Computed values

At the LAK on r2SCAN geometries level, a Zn atom (bonded to 4 O at 1.91 to 2.04 Å) in InGaZnO$_4$ (amorphous, low density, 5.24 g/cm³) (pristine structure from quench run 5) (remark: such values missed their lab check; a learned potential made the glass) shows a ⁶⁷Zn NQCC (C_Q) of 25.3 MHz.